{"compound": "Ge2TiSiO8", "space_group": "Pmmm", "method": "LDA", "remark": "doubtful: it includes the strain energy of another functional's geometry", "E_f [eV per atom]": -2.64}
{"compound": "tetragonal CsAg2P", "space_group": "I4_1/amd", "method": "r²SCAN", "E_f [eV per atom]": -0.19}
{"compound": "Ti6CrWFe4", "space_group": "I4/mmm", "method": "PBEsol", "E_f [eV per atom]": -0.27}
{"compound": "monoclinic Co2Ti3Ge4", "space_group": "C2/m", "method": "RPA@r²SCAN", "remark": "doubtful: it includes the strain energy of another functional's geometry", "E_f [eV per atom]": -0.42}
{"compound": "orthorhombic WCrPt6", "space_group": "Pmm2", "method": "r²SCAN", "E_f [eV per atom]": -0.28}
{"compound": "Ca3W2O7", "space_group": "I4/mmm", "method": "HSE06", "remark": "doubtful: it includes the strain energy of another functional's geometry", "E_f [eV per atom]": -2.33}
{"compound": "In2AlP2As", "space_group": "Cm", "method": "PBEsol", "E_f [eV per atom]": -0.30}
{"compound": "orthorhombic Ca4BiTe2Br", "space_group": "Cccm", "method": "r²SCAN", "E_f [eV per atom]": -1.73}
{"compound": "NaSc2NbO6", "space_group": "R3", "method": "r²SCAN", "E_f [eV per atom]": -3.30}
{"compound": "monoclinic La2InSi2", "space_group": "C2/m", "method": "vdW-DF-cx", "remark": "doubtful: it includes the strain energy of another functional's geometry", "E_f [eV per atom]": -0.59}
{"compound": "tetragonal PbTa7O9", "space_group": "P4/mmm", "method": "rSCAN", "remark": "doubtful: it includes the strain energy of another functional's geometry", "E_f [eV per atom]": -2.25}
{"compound": "orthorhombic ordered Cd0.6Hg0.4Se", "space_group": "Imm2", "method": "BEEF-vdW", "E_f [eV per atom]": -0.40}
{"compound": "Sr2MgS3", "space_group": "P-3m1", "method": "r²SCAN", "E_f [eV per atom]": -2.13}
{"compound": "tetragonal Ta3Au5", "space_group": "P4/mmm", "method": "SevenNet-0 (machine-learned potential)", "E_f [eV per atom]": -0.12}
{"compound": "Co2Pt4AuCu", "space_group": "P4mm", "method": "PBEsol", "E_f [eV per atom]": -0.05}
{"compound": "rhombohedral Zr2IrCo3", "space_group": "R-3m", "method": "RPA@r²SCAN", "E_f [eV per atom]": -0.44}
{"compound": "VSnSe3Te", "space_group": "Cm", "method": "SevenNet-l3i5 (machine-learned potential)", "remark": "doubtful: it includes the strain energy of another functional's geometry", "E_f [eV per atom]": -0.40}
{"compound": "monoclinic Sn4PtS10", "space_group": "C2/m", "method": "rev-vdW-DF2", "E_f [eV per atom]": -0.52}
{"compound": "Nb4W3Mo2", "space_group": "P-3m1", "method": "MACE-MPA-0 (machine-learned potential)", "E_f [eV per atom]": -0.09}
{"compound": "orthorhombic ordered YCo4Si0.5Ge0.5", "space_group": "Immm", "method": "PBEsol", "E_f [eV per atom]": -0.33}
{"compound": "hexagonal ordered LaZnSi0.5Ge0.5", "space_group": "P-6m2", "method": "r²SCAN", "E_f [eV per atom]": -0.77}
{"compound": "rhombohedral InLaPd2", "space_group": "R-3m", "method": "PBEsol", "E_f [eV per atom]": -0.76}
{"compound": "monoclinic Ga4Al3As7", "space_group": "C2", "system": "C2 order with 62% unlike pairs", "method": "PBEsol", "E_f [eV per atom]": -0.36}
{"compound": "rhombohedral ordered Cd0.4Zn0.6Se0.6Te0.4", "space_group": "R3m", "method": "SOGGA", "E_f [eV per atom]": -0.43}